DFT results

RuNi$_{4}$Al$_{5}$ (P4/mmm, tetragonal), (101) surface plane, 11.4 Å film
functional: hybrid DFT (HSE06)
density of states within about 0.2 eV of the Fermi energy: 0.333 states/eV per atom

ZrMoSi (Pnma, orthorhombic), (010) surface plane, 7.0 Å film
functional: mBEEF
density of states within about 0.2 eV of the Fermi energy: 0.568 states/eV per atom

La3Sb (Pm-3m), (311) surface, 8.9 Å film
functional: HISS
density of states within about 0.2 eV of the Fermi energy: 0.940 states/eV per atom

HfSnSSe$_{3}$ (Pm, monoclinic)
functional: r2SCAN+rVV10
density of states within about 0.2 eV of the Fermi energy: 0.143 states/eV per atom

NiCuAl$_{3}$ (R3m, rhombohedral), (11$\bar{2}$0) surface plane, 4.2 Å film
functional: DFT (r2SCAN)
remark: doubtful
density of states within about 0.2 eV of the Fermi energy: 0.706 states/eV per atom

HfTi2C2N (P3m1), (11-20) surface, 9.3 Å film
functional: rev-vdW-DF2
density of states within about 0.2 eV of the Fermi energy: 0.372 states/eV per atom

MgIn4Ga4 (I4/mmm), (001) surface, 9.4 Å film
functional: DFT-PBEsol
remark: doubtful
density of states within about 0.2 eV of the Fermi energy: 0.359 states/eV per atom

ScHfSn, (100)-oriented film, about 8 Å thick ({110} on the underlying tetragonal axes), with Ti for the outermost Sc
functional: DFT-PBEsol
density of states within about 0.2 eV of the Fermi energy: 1.027 states/eV per atom
spin polarization ratio near the Fermi energy: 20.91 %
largest local magnetic moment (spin contribution): 0.869 μB